Compound, Space group, System, Theory, Remark, Result
Pt₂NiCu₅, Pbam, "neutral nickel vacancy (V_Ni), simulation box of 32 atoms", PBEsol, -, density of electronic states g(E) within roughly 0.4 eV on either side of the Fermi level 0.775 states/eV per atom
Si₂₇PC₄, P1, distant dopant pair, r2SCAN, "doubtful: the cells may differ in a second way, such as a distortion that only some of them made, so their differences needn't come from the stated change", density of electronic states g(E) within roughly 0.4 eV on either side of the Fermi level 0.061 states/eV per atom; energy of the pair relative to the two isolated defects 0.284 eV
SnGe, R3m, -, SOGGA, -, density of electronic states g(E) within roughly 0.4 eV on either side of the Fermi level 0.105 states/eV per atom
Ba₂ZrRhO₆, Fm-3m, "substitutional niobium impurity at the zirconium site (Nb_Zr), substitution level 1/4", r2SCAN, -, density of electronic states g(E) within roughly 0.4 eV on either side of the Fermi level 0.318 states/eV per atom; spin polarization near E_F -48.01 %; total spin magnetic moment of the cell 2.998 μB; maximum local spin moment 0.495 μB
Mn2IrRh2PtAl2, P-4m2, -, N12, -, density of electronic states g(E) within roughly 0.4 eV on either side of the Fermi level 0.384 states/eV per atom; spin polarization near E_F 33.15 %; maximum local spin moment 3.493 μB
V₂CS₂, P-3m1, "neutral carbon vacancy (Vac_C), simulation box of 35 atoms", TM, -, density of electronic states g(E) within roughly 0.4 eV on either side of the Fermi level 0.470 states/eV per atom
RuRh₇Pt₄, P-3m1, "substitutional gold impurity at the rhodium site (Au_Rh) (site 4 of 4), 3.57% Au substitution", PBEsol, -, density of electronic states g(E) within roughly 0.4 eV on either side of the Fermi level 1.429 states/eV per atom
tetragonal VIr, -, -, vdW-DF3-opt1, -, density of electronic states g(E) within roughly 0.4 eV on either side of the Fermi level 1.074 states/eV per atom
MnAu₅Cu₆, Immm, -, HSE06, -, density of electronic states g(E) within roughly 0.4 eV on either side of the Fermi level 0.244 states/eV per atom; spin polarization near E_F -4.51 %; maximum local spin moment 4.437 μB
Ru₂CoAl₃, P4/mmm, "neutral aluminum vacancy (V_Al) (8-fold site), simulation box of 24 atoms", HISS, -, density of electronic states g(E) within roughly 0.4 eV on either side of the Fermi level 0.443 states/eV per atom
CaPtGa, P-6m2, "neutral calcium vacancy (V_Ca), simulation box of 36 atoms", r2SCAN, -, density of electronic states g(E) within roughly 0.4 eV on either side of the Fermi level 0.513 states/eV per atom
CrGaAl₂, I4/mmm, "neutral gallium on the chromium site (Ga_Cr), simulation box of 32 atoms", HSE06, -, density of electronic states g(E) within roughly 0.4 eV on either side of the Fermi level 0.258 states/eV per atom; spin polarization near E_F 3.75 %; total spin magnetic moment of the cell 3.764 μB; maximum local spin moment 3.355 μB
K3ZrNb2O9, P-3m1, "Sb substituting for Nb, 1 in 6", r2SCAN+SOC, -, density of electronic states g(E) within roughly 0.4 eV on either side of the Fermi level 0.390 states/eV per atom
D03 triiron silicide, -, "substitutional cadmium impurity at the iron site (Cd_Fe) (next to 8 Fe), substitution level 1/24", LDA, -, density of electronic states g(E) within roughly 0.4 eV on either side of the Fermi level 1.084 states/eV per atom; spin polarization near E_F 4.67 %; maximum local spin moment 2.550 μB
Mg₃Au₂Zn, P4/mmm, "substitutional platinum impurity at the gold site (Pt_Au), substitution level 1/16", r2SCAN+SOC, -, density of electronic states g(E) within roughly 0.4 eV on either side of the Fermi level 0.266 states/eV per atom
Ba2Au3Si, Pmm2, "neutral Ba vacancy (next to 8 Au and 4 Si), 24-atom cell", PBEsol, -, density of electronic states g(E) within roughly 0.4 eV on either side of the Fermi level 0.539 states/eV per atom
gold, -, "substitutional calcium impurity (Ca_Au), 6.25% Ca substitution", HSE06, -, density of electronic states g(E) within roughly 0.4 eV on either side of the Fermi level 0.251 states/eV per atom
diplatinum silicide, I4/mmm, "substitutional manganese impurity at the silicon site (Mn_Si), substitution level 1/8", r2SCAN+rVV10, doubtful: the cell's symmetry or starting geometry may have kept it from a lower structure, density of electronic states g(E) within roughly 0.4 eV on either side of the Fermi level 0.333 states/eV per atom
Ba₂MgGa₇, P-4m2, "substitutional lanthanum impurity at the barium site (La_Ba), 10% La substitution", PBEsol, -, density of electronic states g(E) within roughly 0.4 eV on either side of the Fermi level 0.299 states/eV per atom
Hf₃Ni₄As₄, P1, -, r2SCAN+SOC, -, density of electronic states g(E) within roughly 0.4 eV on either side of the Fermi level 0.322 states/eV per atom
TaWMo₂N₄, P-3m1, "substitutional bismuth impurity at the molybdenum site (Bi_Mo), substitution level 1/8", HSE06, -, density of electronic states g(E) within roughly 0.4 eV on either side of the Fermi level 0.297 states/eV per atom
cubic titanium trialuminide, -, -, WC, -, density of electronic states g(E) within roughly 0.4 eV on either side of the Fermi level 0.574 states/eV per atom
Y4P3Se, I4/mmm, "Hf substituting for Y (next to 5 P and 1 Se), 1 in 16", rev-vdW-DF2, -, density of electronic states g(E) within roughly 0.4 eV on either side of the Fermi level 0.249 states/eV per atom
Cu₂InSe₂S, Cc, "neutral selenium vacancy (V_Se) (next to 3 Cu and 1 In), simulation box of 36 atoms", PBEsol, -, density of electronic states g(E) within roughly 0.4 eV on either side of the Fermi level 0.400 states/eV per atom
V₂CS, R-3m, "substitutional selenium impurity at the sulfur site (Se_S), substitution level 1/7", HSE06, -, density of electronic states g(E) within roughly 0.4 eV on either side of the Fermi level 0.459 states/eV per atom
Zr6C5O, C2/m, -, LDA, -, density of electronic states g(E) within roughly 0.4 eV on either side of the Fermi level 0.235 states/eV per atom
HfTi₂AlN, Cmcm, "neutral boron interstitial (Bᵢ), simulation box of 30 atoms", r2SCAN+SOC, -, density of electronic states g(E) within roughly 0.4 eV on either side of the Fermi level 0.510 states/eV per atom
Nb₂F₅, Im-3m, "neutral niobium vacancy (V_Nb), simulation box of 42 atoms", HSE06, "doubtful: the average over energy may be far from the value at the Fermi level itself, and can even change the other way", density of electronic states g(E) within roughly 0.4 eV on either side of the Fermi level 0.199 states/eV per atom
AlB2-type TaB2, P6/mmm, "Ce substituting for Ta, 25% Ce", HSEsol+SOC, -, density of electronic states g(E) within roughly 0.4 eV on either side of the Fermi level 0.314 states/eV per atom
CdI2-type hafnium ditelluride, -, "substitutional gallium impurity at the hafnium site (Ga_Hf), substitution level 1/9", HSE06, -, density of electronic states g(E) within roughly 0.4 eV on either side of the Fermi level 0.188 states/eV per atom
alpha-yttrium dicarbide, -, "substitutional sodium impurity at the yttrium site (Na_Y), substitution level 1/8", r2SCAN+D3(BJ), -, density of electronic states g(E) within roughly 0.4 eV on either side of the Fermi level 0.227 states/eV per atom
nickel nitride, P6₃22, -, HISS, -, density of electronic states g(E) within roughly 0.4 eV on either side of the Fermi level 0.351 states/eV per atom